Calculations on PbO in P63mc with HSE06 (remark: doubtful: it includes the strain energy of another functional's geometry) yield an energy per atom referenced to the P4/nmm structure of 248.4 meV/atom. With vdW-DF-C09, we obtain for Mg4LaGe3 in P4/mmm a DOS near EF (about ±0.2 eV) of 0.345 states/eV per atom.